Calculated properties

[RPA@PBEsol//r2SCAN+rVV10] monolayer H-terminated Ge(110) (one H per top Ge atom) after adsorbing 1.5 HCl molecules per nm², reaction HCl(g) → HCl(surface, split or whole), cell area 1.36 nm² (remark: r2SCAN+rVV10 missed its lab check on metals; a rebuilt layer, which a real surface needn't reach): integral reaction energy at this coverage, averaged from zero coverage = -0.14 eV
[DFT-LDA] layered perovskite Sr4Ti3O10 (Ruddlesden-Popper type) with Zr occupying 2 of the Ti sites in every 2 formula units, energetically most favorable arrangement found, stress-free cell (P21/c) (remark: not checked against measurements; the Ruddlesden-Popper cell can't hold tilts that may lower it): calculated band gap = 1.89 eV
[rev-vdW-DF2] fully passivated Si(100)-2×1 with one OH on each dimer atom along one side of the row and one H on each along the other, band of the symmetric Si-C stretch of CH3 bonded to Si (mixed with the symmetric Si-O stretch of O bonded to two Si; one mode per cell) at the reacting site after the step O-H* + SiMe3(NMe2) → O-SiMe3* + HNMe2, simulation cell of 1.2 nm² (remark: the product may have lower forms): mean length of the bonds involved in the stretch = 1.872 Å
[hybrid DFT (HSE06)] interstitial-type H defect near the boundary of non-crystalline La2O3 on non-crystalline SiO2, distance to interface 2 = 3.5 Å, in a-SiO2, CN(O) = 1 at q = +1, CN(Si) = 1 at q = -1 (remark: one site in one model; a metastable level; its depth differs with its charge; this method missed its lab check): (0/-1) charge transition level above the a-La2O3 VBM = 1.70 eV, E_CBM(a-La2O3) − ε(0/-1) = 3.03 eV, (0/-1) charge transition level above the a-SiO2 VBM = 3.89 eV, E_CBM(a-SiO2) − ε(0/-1) = 3.58 eV
[DFT (PBEsol)] a-SiO2 (4.1 OH/nm²), band of the symmetric C-H stretch of CH3 bonded to Si (2 modes per cell) at the reacting site after the step O-H* + SiMe3(OMe) → O-SiMe2(OMe)* + CH4, simulation cell of 1.5 nm² (remark: not checked against measurements; one small patch, and a learned potential made the glass; the product may have lower forms): IR intensity per cell with the field normal to the surface = 4.3 km/mol
[rev-vdW-DF2 on r2SCAN+rVV10 geometries] a-Si:H with 10 at.% H (H12Si108 model), reaction Si-Si + H2S → Si-SH + H-Si of one molecule with one Si-Si bond, at one representative 2.36 Å bond, attacked Si coordinated to 4 Si, leaving Si coordinated to 4 Si at 88°, 102° and 111° to that bond (remark: not checked against measurements; a learned potential made the glass; other bonds change too; some cells of the glass have a lower form): relative energy ΔE of the reactant complex (free gas + empty glass = 0) = 2.04 eV
[DFT (r2SCAN)] zinc blende SiGe, P-on-Ge substitution neighboring a Si monovacancy, ordered alloy, total magnetic moment 0 μB for q = +1 and 1 μB for q = 0 (remark: one charge would lose its carrier to a band; such energies were too low in their lab check): vertical emission energy for recombination of a conduction band electron with the defect in charge state +1 = 0.72 eV, vertical hole photoionization energy of the defect in charge state +1 = 0.05 eV
[r2SCAN+rVV10] polar orthorhombic (Pca21) Hf0.25Zr0.75O2 with Sc on 12.5% of the cation sites and compensating vacancies on 3.12% of the O sites, stress-free, one quasi-random Zr21Hf7Sc4O62 cell: mean net Bader charge of Sc = 2.12 e, mean net Bader charge of Zr = 2.69 e, mean net Bader charge of Hf = 2.72 e, mean net Bader charge of O = -1.35 e
[rev-vdW-DF2] reaction Ru(dmpd)2* → Ru(dmpd)* + dmpd* on Ru(0001) precovered with 5.0 O per nm², 1.59 nm² cell, dmpd: 2,4-dimethylpentadienyl (remark: this method missed its lab check on clean surfaces' barriers; the clean surface's value is doubtful; the clean surface was searched harder than the layer; DFT didn't follow the whole path; it binds differently on the clean surface): change in transition-state energy from the clean surface, with both energies relative to the gas = 0.47 eV
[PBEsol ΔSCF on r2SCAN geometries] cubic yttrium oxide in #206, Ge-on-Y substitution neighboring an O monovacancy, charge -1, on the Y site with 6 O at 2.25 to 2.33 Å, atom: O with 1 Ge at 1.91 Å and 3 Y at 2.32 to 2.36 Å, 1.9 Å from the defect (remark: such values missed their lab check): change in oxygen 1s binding energy from its perfect-crystal value = 0.19 eV
[DFT (PBEsol)] SnS-type PbSnSeTe monolayer with an upper Sn–Te sublayer and a lower Pb–Se sublayer, zero polar displacement, clamped to the polar-phase cell (remark: not checked against measurements; it has no polar well): total energy with respect to the polar structure = 0.00 meV per 4-atom cell
[HSE06 on r2SCAN geometries] amorphous oxide of In and Zn in the atomic ratio 1:2, Zn atom (bonded to 4 O; 3.57 Å from the defect) at interstitial H (charge -1; as H on metal; nearest metals In at 1.8 Å, Zn at 1.9 Å, Zn at 2.1 Å, In at 2.9 Å and In at 2.9 Å) (remark: such values missed their lab check; a learned potential made the glass; usually not the lowest form at this charge): ⁶⁷Zn quadrupole coupling constant (C_Q) = -15.2 MHz
[PBEsol ΔSCF on HSE06 geometries] fully strained Al0.25Ga0.75N epilayer on GaN(0001), Al atom (bonded to 3 N at 1.87 to 1.91 Å; 1.9 Å from the defect's centre; 1.0 Å into the Al0.25Ga0.75N from the interface at the N face (000-1) of GaN) at an N vacancy (charge 0; spin moment 1 μB; 1.6 Å into the Al0.25Ga0.75N from the interface at the N face (000-1) of GaN) in a stack (remark: atoms' shifts narrowly missed their lab check; one small model of the interface; the alloy is an ordered stand-in; includes a move of the unpaired electrons, which photoemission may not show; the frozen core made Al's shifts 12% off in test molecules): Al 2p CLS, final-state term (zero at the mean line inside defect-free Al0.25Ga0.75N) = -0.62 eV
[DFT (r2SCAN)] molybdenum monocarbide in #187, F at a vacancy trap on the C sublattice (remark: not checked against measurements): log10 of the vacancy concentration per host atom required to trap 50% of the F at 100 °C = -65.9, log10 of the vacancy concentration per host atom required to trap 50% of the F at 400 °C = -36.5, log10 of the vacancy concentration per host atom required to trap 50% of the F at 800 °C = -22.8
[a mean-field microkinetic model on r2SCAN+rVV10//rev-vdW-DF2 (worse than guessing on published processes)] Ir deposition on an Ir(100) substrate by thermal ALD with sequential exposures to Ir(C5H7O2)(CO)2 and N2H4, doses: 10 Pa for 2 s then 100 Pa for 10 s, with 5 s purges, acac: acetylacetonate (remark: this model missed its lab check; the model has no sink for the precursor's carbon, so any that stays limits growth): minimum ALD-window substrate temperature (50–400 °C scanned) = 350 °C
[one-shot HSE06 on r2SCAN+rVV10 orbitals and geometries] freestanding Hf0.5Zr0.5O2 membrane with (010) faces and 6 cation layers, derived from the polar oIII polymorph (Pca2_1), polar c axis, alternating Hf and Zr planes, 2 O adsorbed as peroxide on each surface per 27 Å² cell (remark: not checked against measurements; the bare film is only metastable): reaction energy per O added to the bare film as a peroxide from O2 (negative if favourable) = 0.307 eV, ionization energy shift with respect to the bare film (referenced to the bulk band edge, average of both faces) = 1.05 eV